{"formula": "InAsO4", "sg": "Pnma", "case": "(110) slab", "xc": "r²SCAN+rVV10", "semilocal ionisation energy [eV]": 8.32, "semilocal electron affinity [eV]": 5.45}
{"formula": "Ca3TeO6", "sg": "P-31c", "case": "(0001) slab", "xc": "r²SCAN", "semilocal ionisation energy [eV]": 5.47, "semilocal electron affinity [eV]": 1.51}
{"formula": "Nb2O3(SO4)2", "sg": "R32", "case": "(0001) surface", "xc": "r²SCAN+rVV10", "semilocal ionisation energy [eV]": 9.68, "semilocal electron affinity [eV]": 6.95}
{"formula": "BaSn2O5", "sg": "P-1", "case": "(001) slab", "xc": "r²SCAN", "semilocal ionisation energy [eV]": 4.11, "semilocal electron affinity [eV]": 0.90}
{"formula": "KInS2", "sg": "C2/c", "case": "(110) surface, against: water", "xc": "r²SCAN+rVV10", "remark": "a learned potential puts a cut that couldn't be used 0.09 J/m² lower", "semilocal ionisation energy [eV]": 5.85, "semilocal electron affinity [eV]": 3.11}
{"formula": "Bi2O(SeO3)(SeO4)", "sg": "P-1", "case": "(01-1) slab", "xc": "r²SCAN+rVV10", "semilocal ionisation energy [eV]": 6.85, "semilocal electron affinity [eV]": 3.49}
{"formula": "Mg3WO6", "sg": "I4/mmm", "case": "(001) slab", "xc": "r²SCAN+rVV10", "semilocal ionisation energy [eV]": 8.27, "semilocal electron affinity [eV]": 7.75}
{"formula": "Na3BiO4", "sg": "P2/c", "case": "(10-1) slab, atoms: as cut", "xc": "r²SCAN+rVV10", "semilocal ionisation energy [eV]": 5.66, "semilocal electron affinity [eV]": 4.00}
{"formula": "ScAlO3", "sg": "R3c", "case": "(11-20) slab, against: SiC", "xc": "r²SCAN", "semilocal ionisation energy [eV]": 7.33, "semilocal electron affinity [eV]": 2.06}
{"formula": "Ge9Se16F4", "sg": "I-4", "case": "(001) surface", "xc": "r²SCAN+rVV10", "semilocal ionisation energy [eV]": 7.43, "semilocal electron affinity [eV]": 5.46}
{"formula": "CsTaO3", "sg": "Fd-3m", "case": "(100) slab", "xc": "r²SCAN+rVV10", "semilocal ionisation energy [eV]": 6.15, "semilocal electron affinity [eV]": 2.53}
{"formula": "BaSrCuGaO3Se", "sg": "P4/nmm", "case": "(001) surface", "xc": "r²SCAN+rVV10", "semilocal ionisation energy [eV]": 1.82, "semilocal electron affinity [eV]": 1.20}
{"formula": "Ba4LaAsS4", "sg": "I4/m", "case": "(130) slab", "xc": "r²SCAN+rVV10", "semilocal ionisation energy [eV]": 3.52, "semilocal electron affinity [eV]": 2.52}
{"formula": "KLi3Ba2Y2ZrO9", "sg": "C222_1", "case": "(110) slab", "xc": "r²SCAN", "remark": "about 0.9 eV more on a face of like energy", "semilocal ionisation energy [eV]": 4.40, "semilocal electron affinity [eV]": 0.20}
{"formula": "WO(PO4)F", "sg": "Cmcm", "case": "(010) surface", "xc": "r²SCAN+rVV10", "semilocal ionisation energy [eV]": 9.65, "semilocal electron affinity [eV]": 6.21}
{"formula": "chalcopyrite CdGeAs2", "sg": "I-42d", "case": "(110) surface, against: TiO2", "xc": "r²SCAN+rVV10", "semilocal ionisation energy [eV]": 4.97, "semilocal electron affinity [eV]": 4.81}
{"formula": "La2InAlO6", "sg": "Cmc2_1", "case": "(010) slab", "xc": "r²SCAN+rVV10", "semilocal ionisation energy [eV]": 5.85, "semilocal electron affinity [eV]": 2.69}
{"formula": "Cu2Al2TeSe3", "sg": "Fmm2", "case": "(112) slab", "xc": "r²SCAN+rVV10", "remark": "a learned potential puts a cut that couldn't be used 0.12 J/m² lower", "semilocal ionisation energy [eV]": 5.04, "semilocal electron affinity [eV]": 3.83}
{"formula": "wurtzite SiC", "case": "(10-10) slab, against: water", "xc": "r²SCAN+rVV10", "semilocal ionisation energy [eV]": 5.90, "semilocal electron affinity [eV]": 3.31, "measured": "SiC (4H, P63mc): electron affinity = 3.8 eV (approximate value); SiC (phase not stated): ionisation energy = 6.5 eV (approximate value)"}
{"formula": "CsAgTe", "sg": "P4/nmm", "case": "(001) surface", "xc": "r²SCAN+rVV10", "semilocal ionisation energy [eV]": 1.79, "semilocal electron affinity [eV]": 0.56}
{"formula": "Ba2(PO4)Br", "sg": "Pbcm", "case": "(010) slab", "xc": "r²SCAN+rVV10", "semilocal ionisation energy [eV]": 6.35, "semilocal electron affinity [eV]": 1.35}
{"formula": "half-Heusler ScPtSb", "case": "(110) slab", "xc": "r²SCAN+rVV10", "semilocal ionisation energy [eV]": 4.13, "semilocal electron affinity [eV]": 3.38}
{"formula": "Ba2SrZrW2O5N4", "sg": "Cc", "case": "(010) slab", "xc": "r²SCAN+rVV10", "semilocal ionisation energy [eV]": 1.41, "semilocal electron affinity [eV]": 0.20}
{"formula": "Ba3PO2N2H", "sg": "C2/c", "case": "(111) slab", "xc": "r²SCAN", "remark": "about 1.7 eV more on a face of like energy", "semilocal ionisation energy [eV]": 1.90, "semilocal electron affinity [eV]": -1.05}